According to AM05, Sn₈GePb₇ (space group P4̄) (at 1 GPa) has a calculated band-gap energy of 0.00 eV.
According to PBEsol, KLiTlAs (space group R3m) has a mean atomic volume of 27.7 Å³/atom.